{"formula": "RuAl (CsCl-type) Σ9[1-10](221) STGB with Cl on Ru sites", "case": "boundary loaded with 1.25 solute atoms per nm²", "xc": "RPBE", "remark": "not checked against measurements", "energy of segregation from the same kind of site in bulk RuAl to the most stable site (negative if bound) [eV]": -1.57}